First-principles data

compound & space group & system & theory & remark & result \\
\hline
Ir6LiAl5 & Cmmm, No. 65 & +1% strain applied along the [001] axis & r2SCAN & - & density of states within about 0.4 eV of the Fermi level 0.184 states/eV per atom; uniaxial stress, positive in tension 3.340 GPa \\
CCl3F3Ge & C2/m & - & HSE06+D3 & doubtful & hole mass (harmonic mean over directions) 4.590 m_e \\
SiGe5O12 & Cm, No. 8 & 3 GPa & HSE06 & - & calculated band gap 5.58 eV \\
orthorhombic potassium metaniobate & - & 2.5 GPa & vdW-DF2 & doubtful & hole mass (harmonic mean over directions) 1.681 m_e \\
CI3F & Pnma & at 6 GPa & HSE06+D3(BJ) & - & calculated band gap 2.49 eV \\
CH6BF4N3 & R3m & - & PBEsol+D3(BJ) & without LO-TO splitting & highest zone-center phonon 3453 cm⁻¹ \\
K7Au5Sb4O16 & P2, No. 3 & in the unit cell of K7Ag5Sb4O16 & PBEsol & - & mean distance to the nearest neighbour 2.144 Å; mean distance from the Au site to its 2 nearest neighbours 2.074 Å \\
Te3As4 & R-3m, No. 166 & (0001) in-plane biaxial strain of -2.4% & r2SCAN+D3(BJ) & - & volume 25.4 Å³ per atom \\
Na6SnS4 & P6_3mc, No. 186 & - & r2SCAN & - & electron effective mass 0.44 electron masses \\
Hg2Cd3S4Te & R3m, No. 160 & - & r2SCAN & - & volume 27.5 Å³ per atom \\
Sr2Mn2CP2 & C2/m, No. 12 & - & PBEsol+DMFT & - & largest lasting moment of a d shell in the paramagnet 0.494 μB; largest instantaneous moment of a d shell 1.986 μB; mass enhancement of the quasiparticles 1.432 \\
ordered LaP0.8Sb0.2 & Immm, No. 71 & in the unit cell of La5As4Sb & MS-PBEl & - & density of states within about 0.2 eV of the Fermi level 0.061 states/eV per atom \\
Ge2O3 & Pnma, No. 62 & - & rev-vdW-DF2 & - & volume 12.4 Å³ per atom \\
Pb8S5SeTe2 & P2/m, No. 10 & +1.5% strain applied along the [001] axis & HSE06 & - & calculated smallest direct gap 0.671 eV; energy relative to the unstrained cell 0.500 meV/atom; uniaxial stress, positive in tension 0.793 GPa \\
URuB4 & Cmmm, No. 65 & +3% strain applied along the [001] axis & MACE-MPA-0 (machine-learned potential) & - & volume 10.2 Å³ per atom \\
NaLuTe2 & P6_3/mmc, No. 194 & - & BEEF-vdW & - & calculated band gap 1.36 eV \\